Crystal	Symmetry	Case	Method	Remark	Result
neutral Br atom interacting with a neutral Rb atom in vacuum	-	head-on impact, CM-frame energies, lowest electronic state obtained	scalar-relativistic MP2	not checked against measurements	internuclear separation at closest approach for E = 1000 eV 0.622 angstrom
amorphous Ga-Zn oxide (Ga:Zn = 5:1)	-	O atom (bonded to 2 Ga and 1 Zn; 2.77 Å from the defect) at an O vacancy (charge 0; the missing O was bonded to 2 Ga and 2 Zn; nearest metals Zn at 1.6 Å, Ga at 1.6 Å, Zn at 2.2 Å, Ga at 2.3 Å and Ga at 3.2 Å)	HSE06 on r²SCAN geometries	such values missed their lab check; a learned potential made the glass	C_Q(¹⁷O) 5.82 MHz
Ru(0001)-(2×2) with 0.25 ML of O in hcp sites	-	C atom (bonded to 3 H and Hf, and to Ru of the surface) of intact adsorbed HfCp2Me2, θ = 0.99 nm⁻²	r²SCAN+rVV10	at best metastable, as a reacted form is lower	smallest bond length d(C–H) 1.09 angstrom; length of the longest carbon–hydrogen bond 1.11 angstrom; r(C-Hf) 2.35 angstrom; C–Ru(surf) bond length 2.15 angstrom; height above the topmost non-hydrogen atom of the adsorbate-free surface 1.0 angstrom
Re at the Σ7 (321)[-111] STGB of bcc Mo	-	Mo substitutional site, 0.8 Å off the boundary plane, 1 solute/0.93 nm²	DFT-r2SCAN	this method missed its lab check	E_seg vs. substitutional solute in bulk Mo (E_seg < 0: segregation favored) -0.16 eV
a 2-atom Cu cluster on Si(110), with one H on each top Si atom	-	lowest flat-lying form	r²SCAN+rVV10	-	shortest Cu-Cu internuclear distance in the cluster 2.22 angstrom; nearest-neighbor distance to a surface H atom 1.62 angstrom; sum of the Bader charges of the cluster atoms 0.00 e; Hirshfeld-partitioned net spin moment on the supported cluster 0.0 Bohr magnetons; binding energy of the cluster to the surface, relative to the free cluster in the same frozen geometry (positive if bound) 1.85 eV
gas-phase dissociation P(vinyl)2 → P(vinyl) + C2H3	-	-	PBE0-D3(BJ)//ωB97X-D3(BJ)	not checked against measurements	bond cleavage energy at 0 K 3.27 eV
Al3Zr	Pm-3m	Zr_i defect, non-split, open-site interstitial, lowest E_f of those found	PBEsol + dilute-defect thermodynamics	not checked against measurements	effective formation energy at 300 °C in the stoichiometric crystal 3.54 eV; Arrhenius formation energy at 300 °C in Al-rich material (0.2 at.% excess Al) 4.31 eV; Arrhenius formation energy at 300 °C in Zr-rich material (0.2 at.% excess Zr) 2.90 eV
non-crystalline In–Ga–Zn oxide with [In]:[Ga]:[Zn] = 4:2:3	-	O atom (bonded to 1 In and 3 Zn at 1.94 to 2.20 Å), quenched structure 1, no defects	HSE06 on r²SCAN geometries	such values missed their lab check; a learned potential made the glass	C_Q(¹⁷O) -2.26 MHz
O vacancy with added NH near the a-SiO2/a-InGaZnO4 interface	-	within non-crystalline InGaZnO4, 3.3 Å from interface no. 1	HISS	one site in one model; shallow levels aren't counted; the passivant doesn't stay bonded at the defect; includes a wider rearrangement of the stack	thermodynamically stable charge state with E_F at the valence band maximum of amorphous InGaZnO4 4 e; stable defect charge for the Fermi level at the bottom of the conduction band of amorphous InGaZnO4 0.00 e
amorphous SiO2 surface bearing 4.1 OH groups per nm²	-	reaction O-H* + MoCl5 → O-MoCl4* + HCl at a full inhibitor layer of butyltrihydroxysilane (bound by Si(nBu)(OH)3 + H* → SiC4H11O2* + H2O; 2.8 per nm²), less one molecule per cell,, 1.45 nm² supercell	rev-vdW-DF2//r²SCAN+rVV10	not checked against measurements; one patch of a glass that a learned potential made; the slab has a lower form	TS energy relative to separated reactants 0.02 eV; energy barrier with respect to the adsorbed state 1.23 eV; inhibitor-induced shift in transition-state energy (inhibited minus uninhibited surface, each at its best site) 0.33 eV; reaction energy to the adsorbed products, relative to the separated reactants -0.21 eV; reaction energy from the separated reactants to the separated products 0.19 eV
the reaction SiH2Cl2* → SiH2Cl* + Cl* on Si-terminated Mo3Si(110)	-	-	harmonic transition-state theory on r²SCAN+rVV10//rev-vdW-DF2	the same calculation in rev-vdW-DF2 missed its lab check on barriers	log10 of the rate constant of the forward reaction in s⁻¹ at 200 °C 9.3; log10 of the rate constant of the forward reaction in s⁻¹ at 300 °C 9.8; log10 of the rate constant of the forward reaction in s⁻¹ at 400 °C 10.3; common logarithm of the rate constant of the back reaction in s⁻¹ per site, at 300 °C and unit coverages 11.5; log10 of the reaction probability per gas-surface collision at 300 °C 0.0
clean tungsten (110) surface	-	reaction HfCp(NMe2)3 → C11H22HfN3* + H* (by C-H scission; HfCp(NMe2)3 = (cyclopentadienyl)tris(dimethylamido)hafnium) at a full inhibitor layer of hexanethiol (bound by HexSH → C6H13S* + ½ H2; 6.1 per nm²), in-plane cell area 1.48 nm², pressure of the gas 10 Pa	transition-state theory on r²SCAN+rVV10	not checked against measurements; from a constrained structure, not a true saddle; other bonds change too; the final products' energy is unknown; the inhibitors move aside, over an unknown barrier; with estimated vibrations	common logarithm of the net per-site reaction rate in s⁻¹ at 150 °C, competition from other reactions ignored -135.9; common logarithm of the net per-site reaction rate in s⁻¹ at 250 °C, competition from other reactions ignored -111.3; common logarithm of the net per-site reaction rate in s⁻¹ at 350 °C, competition from other reactions ignored -94.5